Computed values

RPBE predicts that ordered In$_{0.5}$Al$_{1.5}$O$_3$ in Cm has an average electron effective mass of 0.35 m0. DFT (LDA) gives YNbO$_4$ in Cmmm an average electron effective mass of 0.79 m0. DFT-PBE predicts that ordered Cd$_{0.5}$Zn$_{0.5}$Te in Pmm2 (+1.5% biaxial strain in the (001) plane) has an average electron effective mass of 0.06 m0. DFT (LDA) gives LiNbO$_2$ in P6$_3$/mmc an average electron effective mass of 1.62 m0. DFT-PBE predicts that CSiO$_4$ in P$\bar{6}$m2 has an average electron effective mass of 0.64 m0. DFT-PBE predicts that CdScAlTe$_4$ in I$\bar{4}$ has an average electron effective mass of 0.44 m0. Measurements on BaTiO3 (phase not stated) find an electron mass of 10 m_e (smallest effective mass, slightly oxygen-deficient). DFT (LDA) gives cubic BaTiO$_3$ an average electron effective mass of 0.55 m0. In experiments on GaP0.25As0.75 (alloy, F-43m), the electron mass is 0.15 m_e (5.7e+18 carriers per cm³, 300 K, n-type, reflectivity and Faraday rotation). TASK gives ordered GaP$_{0.25}$As$_{0.75}$ in I$\bar{4}$2m (-1.5% biaxial strain in the (001) plane) an average electron effective mass of 0.09 m0. DFT-PBE gives SnSi3O8 in C2/m (+3% shear strain between [100] and [010]) an average electron effective mass of 0.35 m0. DFT-PBEsol gives Mn3ZnF8 in P-42m an average electron effective mass of 0.47 m0. DFT-PBEsol gives Sc$_2$GaAlO$_6$ in R3 (+1.5% shear strain between [0001] and [1-100]) (remark: doubtful) an average electron effective mass of 2.38 m0. DFT-PBEsol gives HfZrTi2O8 in Pm (+3% uniaxial strain along [010], other dimensions held) an average electron effective mass of 1.39 m0.